monoclinic RbNaAu6S4 (rubidium sodium gold sulfide) (No. 8) / DFT-PBE / Na-site bond length averaged over the 12 nearest neighbours: 3.508 Å